First-principles data

HSE06 ΔSCF on r2SCAN+rVV10 geometries run on amorphous SiO₂ surface at a coverage of 4.1 OH per nm², Si atom (in SiH; bonded to H, and to 3 O of the surface) of the adsorbed product of the step O-H* + (O)2SiHCl* → (O)3SiH* + HCl (earlier: SiHCl3 binds at O-H and loses Cl as HCl, then the grafted group loses Cl as HCl to another O-H), coverage 0.69 × 10¹⁴ cm⁻² (remark: not checked against measurements; one small patch, and a learned potential made the glass; the surface is metastable, as it has a lower form; the product may have lower forms) finished: core-level Si 2p3/2 binding-energy shift (relative to Si bonded to H and 3 Cl in gaseous SiHCl3) = -0.82 eV
PBEsol ΔSCF on r2SCAN+rVV10 geometries run on hydroxylated α-Al2O3(0001), with 15.3 bridging OH per nm², Si atom (in C6H15O3Si; bonded to 3 O, and to O of the surface) of the adsorbed product of the step O-H* + Si(OEt)4 → O-Si(OEt)3* + EtOH, coverage 0.73 per nm² (remark: not checked against measurements; the product may have lower forms) finished: core-level Si 2p3/2 binding-energy shift (relative to Si bonded to 4 O in gaseous Si(OEt)4) = -0.72 eV
PBEsol ΔSCF on r2SCAN+rVV10 geometries run on bare Ru(0001), Si atom (in C8H20N2Si; bonded to 2 N, and to 2 Ru of the surface) of reacted SiH2(NEt2)2 (split into C8H20N2Si (on Ru) and 2 × H (on Ru)), coverage 0.63 per nm² (remark: not checked against measurements; other products may be lower) finished: core-level Si 2p3/2 binding-energy shift (relative to Si bonded to 2 H and 2 N in gaseous SiH2(NEt2)2, after adding the adsorbate-free surface's work function) = -0.60 eV
PBEsol ΔSCF on r2SCAN+rVV10 geometries run on β-Si₃N₄(0001) surface with 6.0 OH and 6.0 NH groups per nm², Si atom (in C3H9Si; bonded to 3 C, and to O of the surface) of the adsorbed product of the step O-H* + SiMe3(NMe2) → O-SiMe3* + HNMe2, coverage 0.67 × 10¹⁴ cm⁻² (remark: not checked against measurements; the surface is metastable, as it has a lower form; the product may have lower forms) finished: core-level Si 2p3/2 binding-energy shift (relative to Si bonded to N and 3 C in gaseous SiMe3(NMe2)) = 0.58 eV